Calculated properties

Crystal & System & Method & Remark & O K-edge onset energy (σ = 0.25 Mb) [eV] & O K-edge XAS centroid (528–548 eV) [eV] & E$_{peak}$ of the O K-edge absorption (single peak) [eV] \\
\hline
InGaZnO$_4$ in the amorphous state & O atom (neighbours Ga at 1.85 Å (which has 4 O), Ga at 1.89 Å (4 O), Zn at 1.93 Å (4 O); 3.27 Å from the defect) at an O vacancy (charge +2; the missing O was bonded to 2 In and 1 Zn; nearest metals In at 2.2 Å, Ga at 2.4 Å, Zn at 2.7 Å, Ga at 3.0 Å and In at 3.0 Å), broadened by 1 eV, energy scale aligned to the experimental peak of ZnO & r²SCAN with a full core hole & such values missed their lab check; a learned potential made the glass & 532.91 & 538.62 & 535.4 \\